Calculations on the (201) face of TiSbTe (P4/nmm) with DFT (r2SCAN) yield an electron work function of 4.76 eV.

Calculations on AlZnPS (Pna21) with hybrid DFT (HSE06) yield a calculated band gap E_g of 3.43 eV.

With DFT (r2SCAN), we obtain for Co4Zr6NaAs7 (P3m1) a V/N of 18.7 A^3/atom.

With r2SCAN+rVV10, we obtain for the neutral antimony vacancy in Bi2SbTe3 (P-3m1) (Sb-rich) a ΔE_f of 1.85 eV.

Calculations on PdIrSi (F-43m) with DFT (r2SCAN) yield a bulk elastic modulus of 229 GPa.

Calculations on CuMgO4H4 (P-1) with r2SCAN+U+rVV10 yield a V/N of 7.8 A^3/atom.

With r2SCAN+rVV10, we obtain for Ga2Th2KGe2N2 (R-3m) a magnetization M of 0.00 μB/atom.

Calculations on Zn3Li2K2S5 (I-4) with DFT (r2SCAN) yield a high-frequency dielectric constant ε_∞ (r2SCAN) of 3.96.

Calculations on the (010) face of V7CdF16 (Immm) with r2SCAN+U yield a surface energy γ of 0.78 J/m².

With DFT (r2SCAN), we obtain for ZnNiSi (P4/nmm) a crystal density of 6.39 g/cm³, an energy relative to competing phases of 114 meV/atom, an E_coh per atom of 3.83 eV/atom and a total DOS at the Fermi energy of 0.47 per eV per atom.

With r2SCANh, we obtain for Nb16Sr6NaCsO32 (Pm) an E_form of -2.81 eV/atom.

With DFT (r2SCAN), we obtain for SrLaIr4 (R-3m) a shear modulus of 46 GPa and a Young's modulus of 126 GPa.

With r2SCAN+rVV10, we obtain for the (10-14) face of Cd2MgAs6O18 (R-3m) a surface energy γ of 1.23 J/m².

Calculations on Y2Te3 (R-3m) with hybrid DFT (HSE06) yield a calculated band gap E_g of 1.51 eV.

With HSE06+TS (on r2SCAN+rVV10's structures), we obtain for SnTe (Pnma) (scheme: MBD-FI, parts: layers) an exfoliation energy per unit area (HSE06+TS-vdW) of 28.7 meV/Å^2.

With DFT (r2SCAN), we obtain for W2HfB3 (Pnma) a bulk elastic modulus of 303 GPa.

Calculations on NdCuGe (P63/mmc) with DFT (r2SCAN) yield a V/N of 20.8 A^3/atom.

With r2SCAN+U, we obtain for the (011) face of Pd8Ba8O23 (P-1) (on: cation) a cation-site CO adsorption energy of -0.32 eV, a cation-site H2O adsorption energy of -1.00 eV and an adsorption energy difference (CO minus H2O) at a metal or metalloid cation site of 0.68 eV.

With DFT (r2SCAN), we obtain for PdBaSi (P213) a crystal density of 6.00 g/cm³, an energy relative to competing phases of -108 meV/atom, an E_coh per atom of 4.41 eV/atom and a total DOS at the Fermi energy of 0.22 per eV per atom.

Calculations on VTiSr2O6 (I4/mmm) with r2SCAN+U yield a magnetization M of 0.00 μB/atom.

Calculations on HfScMgN3 (P3112) with DFT (r2SCAN) yield a bulk elastic modulus of 208 GPa.

Calculations on PdNb2Ta4Te (Cmcm) with DFT (PBEsol) yield a bulk elastic modulus of 153 GPa.

Calculations on In2Cd6TlLi3Te4Se8 (P-4) with r2SCAN+rVV10 yield a crystal density of 5.36 g/cm³, an energy relative to competing phases of 36 meV/atom and an E_coh per atom of 2.90 eV/atom.

Calculations on Ga2Sc6N (Fm-3m) with DFT (r2SCAN) (remark: the magnetic order is undecided) yield a maximum local magnetic moment of 0.08 μ_B, a saturation magnetization of 0.08 T, a modulus of the electron spin polarization P(E_F) of 4 % and an energy of the lowest non-ferromagnetic order relative to the ferromagnetic state of 1 meV per magnetic atom.